Q: What does r²SCAN+U give for monoclinic Ni<sub>11</sub>Mn<sub>3</sub>O<sub>16</sub> (C2/m)?
A: The shear modulus is 93 GPa and the elastic modulus (E) is 238 GPa.

Task: estimate the r²SCAN+rVV10 result for tetragonal K<sub>3</sub>Ta(O<sub>2</sub>)<sub>4</sub> (potassium tetraperoxotantalate) (I-42m).
Answer: shear modulus 21 GPa and elastic modulus (E) 54 GPa

Q: What does r2SCAN meta-GGA give for orthorhombic Mn<sub>2</sub>B (dimanganese boride) (Cmcm)?
A: The shear modulus is 132 GPa and the elastic modulus (E) is 295 GPa.

Task: estimate the r2SCAN meta-GGA result for trigonal Ni<sub>2</sub>Ga<sub>3</sub> (P3m1).
Answer: shear modulus 66 GPa and elastic modulus (E) 170 GPa

Task: estimate the r2SCAN meta-GGA result for orthorhombic Zn<sub>2</sub>ScTi<sub>2</sub>TaO<sub>10</sub> (Pbcm).
Answer: shear modulus 63 GPa and elastic modulus (E) 170 GPa

Task: estimate the r2SCAN meta-GGA result for orthorhombic Hf<sub>3</sub>Au<sub>2</sub>N<sub>2</sub> (Pmmn).
Answer: shear modulus 82 GPa and elastic modulus (E) 216 GPa

Q: What does r2SCAN meta-GGA give for monoclinic Li<sub>2</sub>Sc<sub>3</sub>Zr<sub>5</sub>N<sub>9</sub> (Pm)?
A: The shear modulus is 152 GPa and the elastic modulus (E) is 365 GPa.

Q: What does r²SCAN+U give for β-NaFeO2-type lithium iron(III) oxide?
A: The shear modulus is 41 GPa and the elastic modulus (E) is 106 GPa.

Task: estimate the r2SCAN meta-GGA result for cubic LiScC (F-43m).
Answer: shear modulus 70 GPa and elastic modulus (E) 173 GPa

Q: What does r²SCAN+rVV10 give for rhombohedral CoAlGe<sub>2</sub>Te<sub>6</sub> (R3)?
A: The shear modulus is 19 GPa and the elastic modulus (E) is 47 GPa.

Task: estimate the r2SCAN meta-GGA result for tetragonal RhPd<sub>3</sub>ZnIn<sub>3</sub> (P4/nmm).
Answer: shear modulus 37 GPa and elastic modulus (E) 104 GPa

Q: What does r²SCAN+rVV10 give for trigonal Sr<sub>2</sub>SF<sub>2</sub> (P-3m1)?
A: The shear modulus is 36 GPa and the elastic modulus (E) is 90 GPa.

Task: estimate the r²SCAN+rVV10 result for trigonal HfZrSe<sub>4</sub> (P-3m1).
Answer: shear modulus 24 GPa and elastic modulus (E) 59 GPa

Task: estimate the r2SCAN meta-GGA result for tetragonal Ba<sub>5</sub>Hf<sub>4</sub>NbN<sub>10</sub> (P4/n).
Answer: shear modulus 42 GPa and elastic modulus (E) 113 GPa

Task: estimate the r²SCAN+U result for orthorhombic NiTe<sub>2</sub>O<sub>5</sub> (Pbcn).
Answer: shear modulus 40 GPa and elastic modulus (E) 102 GPa

Task: estimate the r²SCAN+U result for Li4MoO5 (C2/c).
Answer: shear modulus 42 GPa and elastic modulus (E) 106 GPa

Task: estimate the r2SCAN meta-GGA result for tetragonal NiRh<sub>2</sub>Pt<sub>2</sub> (I4/mmm).
Answer: shear modulus 121 GPa and elastic modulus (E) 314 GPa

Q: What does r²SCAN+rVV10 give for monoclinic BiO(HCO<sub>3</sub>) (P2<sub>1</sub>/c)?
A: The shear modulus is 26 GPa and the elastic modulus (E) is 69 GPa.

Q: What does r2SCAN meta-GGA give for tetragonal Ni<sub>4</sub>Pt (I4/m)?
A: The shear modulus is 95 GPa and the elastic modulus (E) is 249 GPa.

Q: What does r2SCAN meta-GGA give for triclinic Gd<sub>3</sub>Y<sub>5</sub>O<sub>12</sub> (P1)?
A: The shear modulus is 63 GPa and the elastic modulus (E) is 165 GPa.

Task: estimate the r2SCAN meta-GGA result for cubic Sc<sub>3</sub>Ni<sub>6</sub>Si<sub>2</sub> (Im-3m).
Answer: shear modulus 86 GPa and elastic modulus (E) 216 GPa

Task: estimate the r²SCAN+rVV10 result for rhombohedral Cd<sub>2</sub>In<sub>8</sub>SnSe<sub>3</sub>S<sub>13</sub> (R3m).
Answer: shear modulus 23 GPa and elastic modulus (E) 62 GPa

Q: What does r2SCAN meta-GGA give for trigonal Ca<sub>2</sub>AuC<sub>6</sub> (P-3m1)?
A: The shear modulus is 73 GPa and the elastic modulus (E) is 180 GPa.

Task: estimate the r2SCAN meta-GGA result for trigonal Pt<sub>2</sub>Ti<sub>3</sub>Mo<sub>2</sub>N<sub>4</sub> (P-3m1).
Answer: shear modulus 96 GPa and elastic modulus (E) 258 GPa

Task: estimate the r²SCAN+rVV10 result for HgSe3 (C2).
Answer: shear modulus 13 GPa and elastic modulus (E) 33 GPa

Q: What does r²SCAN+U give for NiMnF4 (P21/c)?
A: The shear modulus is 48 GPa and the elastic modulus (E) is 126 GPa.

Task: estimate the r2SCAN meta-GGA result for alpha-WB (I41/amd).
Answer: shear modulus 221 GPa and elastic modulus (E) 550 GPa
In the lab, WB (β, orthorhombic Bf CrB-type, Cmcm) shows a Young's modulus of 608 GPa.

Q: What does r2SCAN meta-GGA give for rhombohedral Al<sub>17</sub>P<sub>18</sub>H<sub>3</sub> (R3m)?
A: The shear modulus is 45 GPa and the elastic modulus (E) is 114 GPa.

Q: What does r²SCAN+rVV10 give for monoclinic AcI<sub>3</sub> (actinium iodide) (P2<sub>1</sub>/m)?
A: The shear modulus is 8 GPa and the elastic modulus (E) is 18 GPa.

Task: estimate the r2SCAN meta-GGA result for Sc2WO6 (P2/c).
Answer: shear modulus 77 GPa and elastic modulus (E) 204 GPa

Q: What does r2SCAN meta-GGA give for orthorhombic Mn<sub>2</sub>GaB<sub>2</sub> (Cmmm)?
A: The shear modulus is 106 GPa and the elastic modulus (E) is 253 GPa.

Q: What does r2SCAN meta-GGA give for CaHfO3 (R3c)?
A: The shear modulus is 86 GPa and the elastic modulus (E) is 221 GPa.